Mo (Im3̄m), solute Ga on the (110) surface, Ga atom adsorbed at the step, Ga–Ga spacing 8.1 Å along it, steps running along [11̄1] between 11.5 Å terraces on non-reconstructed vicinal (5 4 1̄) | PBEsol | z − z(unrelaxed step edge): -0.17 Å | Δx from the unrelaxed step edge (+x towards the lower terrace): 2.44 Å | shortest Ga-Mo interatomic distance: 2.59 Å
Ru (P6₃/mmc), adsorbed atomic Si on the (0001) surface, unreconstructed, with the A step (close-packed, with a square microfacet), on the vicinal (01-19) surface with terraces 10.5 Å wide on average, between A and B steps in turn, one Si per 8.1 Å of step, with Si at the step, in an hcp hollow, bonded to 1 Ru of the terrace and 2 Ru of the step's edge | PBEsol | z − z(unrelaxed step edge): 1.55 Å | Δx from the unrelaxed step edge (+x towards the lower terrace): -0.76 Å | shortest Si-Ru interatomic distance: 2.32 Å
Rh (Fm-3m), solute Mn on the (111) surface, unreconstructed, with the B step (close-packed, with a triangular microfacet), on the vicinal (332) surface with terraces 12.3 Å wide, one Mn per 8.0 Å of step, with Mn in place of a step-edge Rh atom | PBEsol | z − z(unrelaxed step edge): -0.09 Å | Δx from the unrelaxed step edge (+x towards the lower terrace): -0.08 Å | shortest Mn-Rh interatomic distance: 2.57 Å
Co (Fm-3m), adsorbed atomic C on the (111) surface, unreconstructed, with the B step (close-packed, with a triangular microfacet), on the vicinal (332) surface with terraces 11.3 Å wide, one C per 7.3 Å of step, with C at the step, bonded to 1 Co of the terrace, 1 Co of the step's edge and 2 Co of the step's foot | PBEsol | z − z(unrelaxed step edge): -0.85 Å | Δx from the unrelaxed step edge (+x towards the lower terrace): 1.51 Å | shortest C-Co interatomic distance: 1.79 Å